Calculations on a Mg2Rh6C(111) slab (Fm-3m) (film thickness 13.6 Å) with HSE06 yield an electron work function of 4.6 eV. Calculations on SrMg2Ag (Cmcm) with PBEsol yield an electronic density of states near the Fermi level (within about 0.2 eV) of 0.573 states/eV per atom, a Voigt–Reuss–Hill shear modulus of 19.14 GPa, an E_Hill of 48.56 GPa, a ν_H of 0.269, a longitudinal sound velocity v_l (polycrystalline) of 3.949 km s⁻¹ and a S-wave velocity of the polycrystalline material of 2.221 km s⁻¹. With LDA, we obtain for V_Cu^× in Ti2MoCu (Fm-3m) (32 atoms per supercell) an electronic density of states near the Fermi level (within about 0.4 eV) of 0.814 states/eV per atom. With HSE06, we obtain for a delafossite copper(I) aluminate(11-20) slab (R-3m) (film thickness 8.5 Å) a mean nearest-neighbor separation of 1.828 Å, a vertical distance between the film's topmost and bottommost nuclei of 7.289 Å and a shortest interatomic contact of 1.756 Å. With r²SCAN+rVV10, we obtain for CaMgGe (Pnma) an atomic volume of 23 Å^3/atom. As measured, bulk AgGaTe2 (chalcopyrite, I-42d) has a band gap of 1.35 eV. Calculations on a silver gallium ditelluride(010) slab (P21/c) (film thickness 4.1 Å) with HISS yield a theoretical lowest direct band-gap energy E_dir of 2.933 eV. Calculations on Rh_Sr in cubic perovskite strontium metasilicate (1-in-8 replacement) with TASK yield a net spin magnetic moment per cell of 3 μB and a largest local magnetic moment (spin contribution) of 2.465 μB. When undoped CeO2 (Fm-3m) is measured, the band gap is 3.19 eV. Calculations on W_Ce in ceria (cerium(IV) oxide) (1-in-16 replacement) with PBEsol yield a theoretical largest energy gap near the Fermi level of 1.912 eV and a theoretical HOMO-LUMO energy gap ΔE_HL of 0.000 eV. With PBEsol, we obtain for the (100) surface of Mg2YAu2 (I4/mmm) (6.1 Å film) a surface energy of 1.0 J/m2. Calculations on Al2GeTe (I-42d) with BEEF-vdW yield an atomic volume of 28 Å^3/atom. Calculations on ZnCdHg4Se2Te4 (C2) with BEEF-vdW (remark: doubtful: it includes the strain energy of another functional's geometry) yield an enthalpy of formation of -0.1 eV per atom. With HSE06+D3(BJ), we obtain for Bi2CN17 (P1) (long dopant–dopant distance) (remark: doubtful) a theoretical largest energy gap near the Fermi level of 1.377 eV. With MACE-MPA-0+D3(BJ) (machine-learned potential), we obtain for CaZn3Ta4N4O8 (P-42m) an enthalpy of formation of -1.8 eV per atom. Calculations on O substituting for F (next to 1 V) in Cs2VF4 (I4/mmm) (1 in 20) with PBEsol+DMFT (remark: not the ground state) yield a maximum long-time d-shell magnetic moment in the paramagnetic phase of 2.963 μB and a largest instantaneous d-electron local moment of 2.999 μB. With r2SCAN, we obtain for a neutral In-on-Al antisite in In2AlBSb4 (P1) (32-atom cell) an electronic density of states near the Fermi level (within about 0.4 eV) of 0.072 states/eV per atom. Calculations on a HoTiGe(100) slab (P4/nmm) (film thickness 4.0 Å) with PBEsol yield an electronic density of states near the Fermi level (within about 0.2 eV) of 2.363 states/eV per atom, a spin polarisation in the vicinity of the Fermi level of -55.61 % and a largest local magnetic moment (spin contribution) of 3.487 μB. With PET-OMAD-S (machine-learned potential), we obtain for ZrWO4 (I41/amd) a bulk modulus K of 295 GPa. Calculations on Ra2FeTaO6 (Fm-3m) with PBEsol (remark: not the ground state) yield a theoretical largest energy gap near the Fermi level of 0.230 eV and a theoretical HOMO-LUMO energy gap ΔE_HL of 0.230 eV. Calculations on a rubidium copper trichloride(100) slab (I4/mcm) (film thickness 14.1 Å) with PBEsol yield an electron work function of 6.3 eV. Calculations on the (110) surface of TiNb2Mo (Fm-3m) (9.1 Å film) with HISS yield an electron work function of 4.6 eV. With rVV10, we obtain for a two-dimensional structure of Sb4S2SeTe3 (Cm) (2 ML) (remark: doubtful) an ionization potential (IP) of 6.1 eV. With PET-MAD-S 1.6 (machine-learned potential), we obtain for Fr3Cu2AgSb2 (C2/m) (remark: doubtful: the cell and its end members may not have kept one structure) a formation energy referenced to the R-3m phases of Fr3Ag3Sb2 and Fr3Cu3Sb2 of -0.335 meV atom⁻¹. With HSE06, we obtain for a TiTaMoRh(110) slab (F-43m) (film thickness 8.8 Å) a theoretical VBM–CBM gap of 0.0 eV. Calculations on the (101) surface of Pt4Au (I4/m) (10.0 Å film) with optPBE-vdW yield an electronic density of states near the Fermi level (within about 0.2 eV) of 1.535 states/eV per atom. With optB86b-vdW, we obtain for V_Pt^× (site 3 of 3) in La2Pt4AlGe3 (P-4m2) (30 atoms per supercell) an electronic density of states near the Fermi level (within about 0.4 eV) of 0.585 states/eV per atom. With SevenNet-0 (machine-learned potential), we obtain for an Y6N5F(010) slab (C2/m) (film thickness 5.2 Å) a surface energy of 2.4 J/m2. With PBEsol, we obtain for As substituting for Ru in B2 TiRu (Pm-3m) (1 in 16) a substitution energy E_sub of 1.2 eV. Calculations on a two-dimensional structure of Nb3TeI7 (P3m1) (2 ML) with rev-vdW-DF2 (remark: doubtful) yield an ionization potential (IP) of 4.3 eV. With r2SCAN, we obtain for La_i^× in La4RhO7 (C2/m) (pure-element reservoirs, 36-atom supercell) an E_form of -1.7 eV. With r2SCAN, we obtain for a La4PdAg3(110) slab (P4/mmm) (film thickness 5.3 Å) an electron work function of 2.7 eV. With MS0, we obtain for a neutral Fe-on-Ta antisite in Ba3FeTa2O9 (P-3m1) (30-atom cell) an electronic density of states near the Fermi level (within about 0.4 eV) of 0.034 states/eV per atom, a spin polarisation in the vicinity of the Fermi level of -0.79 %, a net spin magnetic moment per cell of 15 μB and a largest local magnetic moment (spin contribution) of 4.176 μB. Calculations on V_As^× in Sc3AsTe3 (P21/m) (pure-element reservoirs, 28-atom supercell) with MS-PBEl (remark: doubtful: it includes the strain energy of another functional's geometry) yield an E_form of 3.5 eV.